Simulation summary

## Ni3O4 (Cmmm)
SevenNet-0 (machine-learned potential) results
remark: not the ground state
volume: 10.3 Å³ per atom

## orthorhombic Ti$_2$WAl$_9$ (Fmmm, No. 69)
PBEsol results
remark: without LO-TO splitting
highest zone-center phonon: 392 cm⁻¹

## tetragonal NbRh$_2$Al$_3$ (P4/mmm, No. 123), biaxially strained by +2% in the (001) plane
PBEsol results
lowest optical phonon at the zone centre (negative if imaginary): 111.4 cm⁻¹

## monoclinic Lu$_3$BiSb$_2$O$_6$ (C2/m, No. 12)
optB86b-vdW results
remark: doubtful: it includes the strain energy of another functional's geometry
formation energy: -2.55 eV per atom